Crystal	Space group	System	Method	Result
SrGe2O5	P-1	Sb at the Ge position (SbGe) (site 1 of 3), 1 out of 8	HSE06	ΔE_sub 2.32 eV
thallium(I) fluoride (TlF)	-	(010) thin film, about 9 Å thick, with indium in place of the outermost thallium	HSE06	ionization energy 5.88 eV
In2HfO5(001)	Cmcm	film 16.1 angstroms in thickness	r2SCAN	conduction band minimum below the vacuum level 3.63 eV
Mo3B2	P4/mbm	Y at the Mo position (YMo) (12-fold site), dopant: Y, 4.17%	r2SCAN+SOC	electronic DOS in a window of about ±0.4 eV centered on the Fermi energy 0.486 states/eV per atom